BaSr2Mg3O6 (C2) was studied in r²SCAN, where its polycrystalline shear wave velocity equals 3.137 km/s and its Debye temperature Θ_D from the average sound velocity equals 415.5 K.

Within DFT-LDA, a tetragonal Y5Bi4Se(110) slab (I4/m, no. 87) (thickness t = 13.7 Å) is found to have a work function of 3.76 eV.

Within GGA-PBEsol, a neutral Pd interstitial in RhPd3Ge4 (Pm) (32-atom cell, from the pure elements) is found to have a formation enthalpy of 1.01 eV.

S substituting for P in In3NP2 (Imm2) (1 in 10) was studied in HSE, where its calculated occupied-unoccupied gap equals 0.000 eV.

Within mTASK, an atomically thin sheet of rhombohedral BiScTe3 (R3m, no. 160) (layer count 2) is found to have a calculated direct band gap of 0.389 eV.

Cl(Se) in hexagonal NaSe (P63/mmc, no. 194) (1/16 substitution) was studied in r2SCAN+D4, where its cell spin magnetic moment equals 1 Bohr magnetons and its maximum spin magnetic moment on a single atom equals 0.559 Bohr magnetons.

a tetragonal Zr4Ag(110) slab (I4/m, no. 87) (thickness t = 5.0 Å) was studied in TM (remark: doubtful: it includes the strain energy of another functional's geometry), where its γ_surf equals 2.33 J/m².

an orthorhombic HfCoSi3(010) slab (Cmmm, no. 65) (thickness t = 10.2 Å) was studied in GGA-PBEsol, where its work function equals 5.11 eV.

WMoSTe3 (P21/m) was studied in r2SCAN+rVV10, where its average volume per atom equals 24.1 Å3/atom.

a tetragonal Y3Pd2(100) slab (P4/mbm, no. 127) (thickness t = 11.5 Å) was studied in optB88-vdW, where its work function equals 3.54 eV.

Within r²SCAN, a monoclinic Rh5Sn(010) slab (C2/m, no. 12) (thickness t = 3.9 Å) is found to have a DOS within ~0.2 eV of E_F of 1.879 states/eV per atom.

Within r2SCAN+D4, a monoclinic ordered Rb0.2K0.8F(010) slab (C2/m, no. 12) (thickness t = 7.6 Å) is found to have a calculated E_g of 5.45 eV.

Within r2SCAN+SOC, V2W6CN7 (P3m1) is found to have a DOS within ~0.4 eV of E_F of 0.434 states/eV per atom.

A film, in (001) orientation, of Ce2S3 (with a thickness of about 8 Å) was studied in HSE (remark: doubtful), where its calculated E_g equals 1.90 eV.

Within HSE, a rhombohedral ScCuOS(11-20) slab (R-3m, no. 166) (thickness t = 3.6 Å) is found to have a calculated E_g of 2.45 eV.

Cs(K) in cubic Fr2KAlCl6 (Fm-3m, no. 225) (1/4 substitution) was studied in mBEEF, where its calculated maximum gap around the Fermi energy equals 5.662 eV and its calculated occupied-unoccupied gap equals 5.662 eV.

Bi(Ta) in hexagonal Ta2NbMoSe8 (P-6m2, no. 187) (16.7% Bi substitution) was studied in optB88-vdW, where its DOS within ~0.4 eV of E_F equals 0.489 states/eV per atom.

Within r²SCAN, the (001) surface of MgNi4As2 (P42/mnm) (5.5 Å film) is found to have a work function of 4.48 eV.

a hexagonal TaCo6Si6(10-11) slab (P6/mmm, no. 191) (thickness t = 7.3 Å) was studied in r²SCAN, where its γ_surf equals 2.25 J/m².

Within r2SCAN+rVV10, Sc2CrPt9 (P4/mmm) is found to have a DOS within ~0.4 eV of E_F of 0.791 states/eV per atom, an electron spin polarization in an energy window around E_F of 26.46 % and a maximum spin magnetic moment on a single atom of 3.299 Bohr magnetons.

tetragonal U4Sb4BiAs3 (I-42m, no. 121) was studied in GGA-PBEsol, where its formation energy from the elements equals -0.22 eV atom⁻¹.

Within MACE-MPA-0 (machine-learned potential), Ni6TiSi3Ge (Amm2) is found to have a polycrystalline shear wave velocity of 3.060 km/s and a Debye temperature Θ_D from the average sound velocity of 442.7 K.

Within GGA-PBEsol, Mn(Co) in monoclinic LaCoC2 (Cc, no. 9) (1/8 substitution) (remark: doubtful) is found to have a ΔE_sub of 0.70 eV.

Within r2SCAN+SOC, neutral V(Pd) in tetragonal Pt4Pd4Bi (I4/mmm, no. 139) (27-atom supercell, referenced to the pure elements) (remark: doubtful: it includes the strain energy of another functional's geometry) is found to have a formation enthalpy of 0.76 eV.